DFT results

r2SCAN run on CoZn3 (I4/mmm), (001) surface finished: γ_surf = 1.53 J/m²
r²SCAN+rVV10 run on HI₃ (P1̄), (1̄11) slab finished: γ_surf = 0.21 J/m²
r2SCAN run on Pt₄CaSi₂ (P4₂/mnm), (201) slab finished: γ_surf = 1.37 J/m²
r2SCAN run on ordered ZnSe₀.₅S₀.₅ (R3m), (011̄8) slab finished: γ_surf = 0.47 J/m²
r²SCAN+rVV10 run on SnCa₃Se₄ (P4/mmm), (110) slab finished: γ_surf = 0.47 J/m²
r2SCAN run on BeSO₄ (I4̄), (112) slab finished: γ_surf = 0.61 J/m²
r²SCAN+rVV10 run on In₂AgAsSe₂ (Cm), (001) slab finished: γ_surf = 0.51 J/m²
r2SCAN run on Bi2O2S (Pnnm), (010) surface (remark: may be polar) finished: γ_surf = 1.33 J/m²
r2SCAN run on Fe₁₃Ge₂ (C2/m), (110) slab finished: γ_surf = 2.23 J/m²
r2SCAN run on Cu₄BaS₄ (I4/m), (130) slab finished: γ_surf = 0.37 J/m²
r2SCAN run on Zr9S2 (I41/amd), (101) surface finished: γ_surf = 1.67 J/m²
r2SCAN run on Sr5CaO6 (C2/m), (131) surface finished: γ_surf = 0.63 J/m²
r2SCAN run on Au, (331) slab finished: γ_surf = 1.00 J/m² [expt.: Au (fcc, Fm-3m): mean surface energy = 1.4 J/m² (solid surface tension)]
r2SCAN run on Co₈MnTi₂Hf (R3m), (101̄4) slab finished: γ_surf = 2.58 J/m²
r2SCAN run on Ca₃TeO₆ (R3̄), (112̄0) slab finished: γ_surf = 1.16 J/m²
r2SCAN run on famatinite Cu3SbS4 (I-42m), (102) surface finished: γ_surf = 0.32 J/m²
r2SCAN run on CdSb2 (I4122), (100) surface finished: γ_surf = 0.40 J/m²
r2SCAN run on Ag₂CaO₄ (I4₁/a), (211) slab finished: γ_surf = 1.17 J/m²
r2SCAN run on CoV₈ (R3̄), (101̄0) slab finished: γ_surf = 2.63 J/m²
r2SCAN run on Co13Ni2 (P-1), (010) surface finished: γ_surf = 2.63 J/m²
r2SCAN run on Ba₃P₂Se₄O₄ (P1̄), (001) slab finished: γ_surf = 0.21 J/m²
r2SCAN run on AuPdLa (Cmcm), (111) slab finished: γ_surf = 0.83 J/m²
r2SCAN run on Si₂N₃H (Cmc2₁), (110) slab finished: γ_surf = 1.82 J/m²
r2SCAN run on NbSe4 (P4/mcc), (100) surface finished: γ_surf = 0.12 J/m²